Calculated properties

Within r²SCAN+U, a neutral O-site vacancy (v_O) in tetragonal SrV4O9 in P4/n, No. 85 is found to have a net moment change per monovacancy (ΔM_vac) of 0.00 Bohr magnetons. A neutral Te vacancy in AgSbTe2 in P4/mmm was studied in r²SCAN+rVV10, where its net moment change per monovacancy (ΔM_vac) equals 0.00 Bohr magnetons.